Calculated properties

According to DFT-HSE06, interstitial Ru in diamond cubic Si (Fd-3m) (charge +1, spin 1/2, about D2d symmetry, nucleus: Si with 4 Si at 2.35 to 2.38 Å and 1 Ru at 2.77 Å, 2.77 Å from the atom with the most spin, mean of 2 alike) (remark: rough, as it's sensitive to the k-mesh; the isotropic part lacks core polarization) has a Si-29 contact hyperfine constant of -6.44 MHz and a ²⁹Si dipolar hyperfine coupling T (A∥ = a$_{iso}$ + 2T) of -1.55 MHz.